Computed values

At the DD-RSH-CAM level, W-site Ba (Ba_W) in 2H-tungsten diselenide shows a nearest-neighbor Ba-Se distance (charge state +1) of 2.78 angstrom, a magnitude of the Ba displacement from its lattice site for defect charge +1 of 0.62 angstrom, a nearest-neighbor Ba-Se distance (charge state 0) of 2.82 angstrom, a magnitude of the Ba displacement from its lattice site for defect charge 0 of 0.36 angstrom, a nearest-neighbor Ba-Se distance (charge state -1) of 2.86 angstrom and a magnitude of the Ba displacement from its lattice site for defect charge -1 of 0.08 angstrom.